DFT results

1. NiTa2S6 (#12), 2D sheet, 1 layer: BEEF-vdW (remark: doubtful: it includes the strain energy of another functional's geometry) formation energy per atom -0.83 eV/atom
2. Ti3Rh6Fe2Co (#12): PET-OMat-S (machine-learned potential) formation energy per atom -0.49 eV/atom
3. TiNbAl3Pt3 (#25): DFT (LDA) (remark: doubtful: it includes the strain energy of another functional's geometry) formation energy per atom -0.67 eV/atom
4. YNiZnSi2 (#119): DFT-PBEsol formation energy per atom -0.72 eV/atom